1. ordered Ge0.7Sn0.3 (Imm2): DFT-PBEsol N(E) within ~0.2 eV of EF 0.075 states/eV per atom, G_VRH 33.60 GPa, isotropic Young's modulus in the Voigt–Reuss–Hill (VRH) scheme 84.22 GPa, Poisson's ratio (Voigt–Reuss–Hill average) 0.253, HV (empirical estimate) 5.074 GPa, longitudinal sound speed in the polycrystalline material 4.315 km/s
2. HgPbSe2 (mercury lead selenide) (P-4m2), +2% equibiaxial strain in (110): mBEEF mean atomic volume 34.9 Å³/atom
3. Sc4Ga3N7 (scandium gallium nitride) (R3m): HSE12s mean atomic volume 10.4 Å³/atom
4. La3ScS (lanthanum scandium sulfide) (Pm-3m): hybrid DFT (HSE06) G_VRH 27.61 GPa, isotropic Young's modulus in the Voigt–Reuss–Hill (VRH) scheme 69.85 GPa, stiffness matrix element C11 108.0 GPa, stiffness matrix element C12 20.28 GPa, stiffness matrix element C44 20.06 GPa, Poisson's ratio (Voigt–Reuss–Hill average) 0.265
5. Sc4OSe3 (Cmmm): r2SCAN+D3(BJ) formation energy from the elements -2.05 eV/atom
6. Cs2CaMnBr6 (cesium calcium manganese bromide) (P-3m1): DFT-PBEsol electron band mass 1.79 m_0
7. Cs3AgMoWO8 (P3m1): AM05 (remark: doubtful) hole effective mass mh* harmonically averaged over directions 4.902 m_0
8. Rb2CdI3Cl (Immm): DFT-PBEsol G_VRH 5.02 GPa, isotropic Young's modulus in the Voigt–Reuss–Hill (VRH) scheme 13.62 GPa, Poisson's ratio (Voigt–Reuss–Hill average) 0.356, longitudinal sound speed in the polycrystalline material 2.322 km/s, shear sound speed (polycrystalline) 1.097 km/s
9. intermetallic MgCuAl4 (C2/m), using the MgAgAl4 cell parameters: DFT-PBEsol N(E) within ~0.2 eV of EF 0.390 states/eV per atom
10. intermetallic Ni5PdCu2 (I4/mmm): DFT (LDA) N(E) within ~0.2 eV of EF 1.309 states/eV per atom, spin polarization ratio near the Fermi energy -45.34 %, highest spin magnetic moment among all atomic sites 0.535 μB
11. In3Al2As5 (I-4m2), on the lattice of In3Al2P5: hybrid DFT (HSE06) theoretical band-gap energy 1.63 eV
12. Cs2AgPbF6 (Fm-3m): SevenNet-l3i5 (machine-learned potential) mean atomic volume 20.7 Å³/atom
13. CuAuAgIn (P42/mmc): DFT (r2SCAN) phonon-limited in-plane resistivity ρab at 300 K 7.465 μΩ·cm, phonon-induced electrical resistivity in the c direction at 300 K 10.76 μΩ·cm, electron-phonon mass enhancement parameter λ 0.472, average distance an electron travels between collisions at 300 K 11.70 nm
14. NbWV4 (F-43m): DFT-PBEsol lowest optical phonon frequency at Γ (imaginary shown as negative) 163.8 cm^-1
15. intermetallic IrPd (P-6m2): TM mean atomic volume 14.4 Å³/atom
16. intermetallic MgPd3Ni2 (P-3m1): PBEsol+SOC N(E) within ~0.2 eV of EF 1.300 states/eV per atom, highest spin magnetic moment among all atomic sites 0.572 μB, maximum absolute site-resolved orbital moment m_orb 0.076 μB